DFT results

| Compound | Case | Theory | Remark | Result |
|---|---|---|---|---|
| an O vacancy near the interface of SiO2 on Si0.5Ge0.5(001) strained to Si | 0.9 Å into the Si0.5Ge0.5 from interface 1, total charge 0, reaction: Si-Si + HF → Si-F + H-Si | r2SCAN+rVV10 | one path at one site in one model; the reactants have a lower arrangement; not checked against measurements | energy barrier from the initial state to the transition state 0.75 eV; total-energy change from initial to final state -1.65 eV |
| a Ge dangling bond (backed by two Ge and one O) near the interface of HfO2 on Ge(001) | 0.4 Å into the Ge from interface 2, the lower (001) face of Ge against HfO2, total charge 0, reaction: among the atoms of Ge-H + HF, a step that breaks Ge-H, O-Hf, Hf-O, O-H and Hf-F and forms Ge-F, Hf-O and H-H | HISS | one path at one site in one model; a more direct path may be much lower; an end point may not be fully relaxed; may include a change elsewhere in the stack; more than one step, with one saddle converged; the path dips below its start; not checked against measurements | energy barrier from the initial state to the transition state 1.58 eV |
| regular O atom near the interface of Al2O3 on cation-terminated In0.5Ga0.5As(001) | 0.6 Å into the amorphous Al2O3 from interface 1, the upper cation-terminated (001) face of In0.5Ga0.5As against Al2O3, total charge +1, reaction: H in a bond of the channel → H on the interface's O | hybrid DFT (HSE06) | one path at one site in one model; the bonds that change differ from those named; not checked against measurements | energy barrier from the initial state to the transition state 0.07 eV; reverse barrier 1.04 eV; total-energy change from initial to final state -0.97 eV |
| O vacancy in the near-interface region of crystalline monoclinic HfO2(001) on amorphous SiO2 | 6.0 Å into the amorphous SiO2 from interface 1, total charge 0, reaction: Si-Si + HF → Si-F + H-Si | r2SCAN+rVV10 | one path at one site in one model; not checked against measurements | energy barrier from the initial state to the transition state 1.71 eV; reverse barrier 2.86 eV; total-energy change from initial to final state -1.15 eV |